Simulation summary

When a lone Mg adatom at an A-type step edge on the Mg(0001) surface is calculated with transition-state theory on PBEsol with r2SCAN+rVV10's prefactor (remark: the same calculation in r2SCAN+rVV10 missed its lab check on barriers; only a scale, as the barrier is under 3 kT), the interlayer mass-transport rate per path, hopping mechanism, downward, at 400 °C is 3.2e+11 s⁻¹.

When a single Sn adatom at an A step (with a square microfacet) of Ti(0001) is calculated with transition-state theory on PBEsol (remark: the same calculation in r2SCAN+rVV10 missed its lab check on barriers), the interlayer mass-transport rate per path, hopping mechanism, downward, at 25 °C is 1.5e-06 s⁻¹, the interlayer mass-transport rate per path, hopping mechanism, downward, at 100 °C is 0.0073 s⁻¹, the interlayer mass-transport rate per path, hopping mechanism, downward, at 250 °C is 120 s⁻¹ and the interlayer mass-transport rate per path, hopping mechanism, downward, at 400 °C is 26000 s⁻¹.